Simulation summary

* cubic MgScIrPt [F-43m]: WC Fermi velocity averaged over the Fermi surface 4.512 10⁵ m/s
* CoPd3 [Pm-3m]: r2SCAN+rVV10 (remark: doubtful) Fermi velocity averaged over the Fermi surface 2.304 10⁵ m/s
* orthorhombic WNi [Cmcm]: r2SCAN meta-GGA (remark: doubtful) Fermi velocity averaged over the Fermi surface 3.869 10⁵ m/s
* AgSc2In [P4/mmm]: DFT-LDA (remark: doubtful) Fermi velocity averaged over the Fermi surface 2.359 10⁵ m/s
* tetragonal TlAs [P4/nmm]: rVV10 Fermi velocity averaged over the Fermi surface 5.677 10⁵ m/s
* tetragonal MgPt [P4/mmm]: r2SCAN-L (remark: doubtful) Fermi velocity averaged over the Fermi surface 10.61 10⁵ m/s
* Au [R-3m]: vdW-DF-C09 (remark: doubtful) Fermi velocity averaged over the Fermi surface 12.92 10⁵ m/s
* rhombohedral Ba2GaAl [R3m], +3% biaxial strain parallel to (0001): mBEEF (remark: doubtful) Fermi velocity averaged over the Fermi surface 2.504 10⁵ m/s
* cubic Ca2PdRh [Fm-3m], lattice parameters set to Ca2PdAu values: r2SCAN meta-GGA (remark: doubtful) Fermi velocity averaged over the Fermi surface 6.878 10⁵ m/s
* TiHf2Ga [P4/mmm]: HSE06 hybrid DFT (remark: doubtful) Fermi velocity averaged over the Fermi surface 3.932 10⁵ m/s
* cubic NiF3 (nickel(III) fluoride) [Pm-3m], lattice parameters set to TiF3 values: GGA-PBEsol Fermi velocity averaged over the Fermi surface 1.674 10⁵ m/s, spin polarization ratio near the Fermi energy -76.92 %
* Sc2TeS [R3m], +1% biaxial strain in the (11-20) plane: GGA-PBEsol Fermi velocity averaged over the Fermi surface 2.906 10⁵ m/s, strain-induced change in total energy 2.326 meV per atom, ⟨σ_∥⟩ (tension positive) 1.802 GPa
* tetragonal InGa2Al [P4/mmm]: GGA-PBEsol (remark: doubtful) Fermi velocity averaged over the Fermi surface 11.35 10⁵ m/s
* tetragonal Ta2RhCo [P4/mmm]: HSE06 hybrid DFT (remark: doubtful) Fermi velocity averaged over the Fermi surface 5.384 10⁵ m/s
* hexagonal LaCuTe [P-6m2]: r2SCAN meta-GGA (remark: doubtful) Fermi velocity averaged over the Fermi surface 3.560 10⁵ m/s
* cubic Pd3Ag [Pm-3m]: PBEsol+SOC (remark: doubtful) Fermi velocity averaged over the Fermi surface 3.068 10⁵ m/s
* tetragonal CaMgYZn [P4mm]: LDA (VWN) Fermi velocity averaged over the Fermi surface 2.890 10⁵ m/s
* tetragonal Pd3Cu [I4/mmm]: GGA-PBEsol Fermi velocity averaged over the Fermi surface 2.375 10⁵ m/s, ħω_p (directional average) 5.040 eV, basal-plane Drude plasma energy ħω_p 5.436 eV, intraband plasma frequency ω_p (E ∥ c) 4.135 eV, directionally averaged resistivity–mean free path product 7.404 10⁻¹⁶ Ω m², resistivity–mean free path product in the basal plane 6.713 10⁻¹⁶ Ω m²
* Al3Sn [Pm-3m]: DFT-LDA (remark: doubtful) Fermi velocity averaged over the Fermi surface 10.78 10⁵ m/s
* monoclinic MoAg [P2_1/m]: r2SCAN meta-GGA (remark: doubtful) Fermi velocity averaged over the Fermi surface 4.952 10⁵ m/s
* hexagonal ZrGa2 [P6/mmm]: r2SCAN meta-GGA (remark: doubtful) Fermi velocity averaged over the Fermi surface 4.828 10⁵ m/s
* orthorhombic TaPd2 [Immm], +3.6% (001) biaxial strain, out-of-plane dimension fixed: HSE06 hybrid DFT Fermi velocity averaged over the Fermi surface 5.656 10⁵ m/s, strain-induced change in total energy 57.38 meV per atom, ⟨σ_∥⟩ (tension positive) 15.03 GPa
* tetragonal TiPtAuLi [I-4m2], lattice parameters set to TiPtAuCu values: WC Fermi velocity averaged over the Fermi surface 2.110 10⁵ m/s
* α-nickel sulphide [P6_3/mmc]: HSE06 hybrid DFT (remark: doubtful) Fermi velocity averaged over the Fermi surface 4.150 10⁵ m/s
* orthorhombic NbGa [Cmcm], -1% biaxial strain parallel to (010): DFT-LDA Fermi velocity averaged over the Fermi surface 4.661 10⁵ m/s, strain-induced change in total energy 3.929 meV per atom, ⟨σ_∥⟩ (tension positive) -3.639 GPa
* tetragonal CaYPt2 [P4/mmm], uniaxial [001] strain of +1.5%, laterally clamped: GGA-PBEsol (remark: doubtful) Fermi velocity averaged over the Fermi surface 6.724 10⁵ m/s
* hexagonal PdIn [P6_3/mmc]: DFT-LDA (remark: doubtful) Fermi velocity averaged over the Fermi surface 8.825 10⁵ m/s
* Ca2CuB [R3m]: mBEEF (remark: doubtful) Fermi velocity averaged over the Fermi surface 3.473 10⁵ m/s
* cubic CaAg2Sn [Fm-3m]: r2SCAN meta-GGA (remark: doubtful) Fermi velocity averaged over the Fermi surface 9.723 10⁵ m/s
* tetragonal InMg [P4/mmm]: r2SCAN meta-GGA (remark: doubtful) Fermi velocity averaged over the Fermi surface 13.50 10⁵ m/s
* tetragonal Ti2VAu [P4/mmm]: HSE06 hybrid DFT Fermi velocity averaged over the Fermi surface 4.094 10⁵ m/s
* rhombohedral SrCu [R-3m]: HSE06 hybrid DFT (remark: doubtful) Fermi velocity averaged over the Fermi surface 5.996 10⁵ m/s